DFT results

| formula | space group | case | method | remark | result | experiment |
|---|---|---|---|---|---|---|
| intermetallic IrRhZnGa | F-43m, cubic | - | PET-MAD-S 1.6 (machine-learned potential) | - | polycrystalline shear modulus in the Voigt-Reuss-Hill approximation 95.69 GPa; polycrystalline Young's modulus (Hill) 247.0 GPa; C11 312.5 GPa; C12 138.6 GPa; C44 102.0 GPa; Poisson's ratio (Voigt–Reuss–Hill average) 0.291 | - |
| DyIrSi3 | I4mm | +1% uniaxial strain along [100] | r²SCAN | doubtful: the cells may be in different spin or electronic states, so their differences needn't come from the stated change | average DOS within approximately ±0.2 eV of the Fermi level 0.777 states/eV per atom; spin polarisation in the vicinity of the Fermi level -68.77 %; largest single-site spin moment (m_max) 4.568 μB; E_strained − E_unstrained -6.820 meV atom⁻¹; axial stress under uniaxial loading (tensile positive) 1.550 GPa | unstrained DyIrSi3 (I4mm): ordered moment 8.7 μB (for Dy, average moment, incommensurate modulated structure, 161Dy Mossbauer) |
| La4S2TeSeH4 | C2/m | +2.4% biaxial strain in the (001) plane | HSE06 | - | computed band-gap energy 2.81 eV | - |
| intermetallic Ti2ZnPb | P4/mmm, tetragonal | on the lattice of Ti2ZnGa | HSEsol | without LO-TO splitting | maximum zone-center phonon frequency (no LO-TO splitting) 360 cm^-1 | - |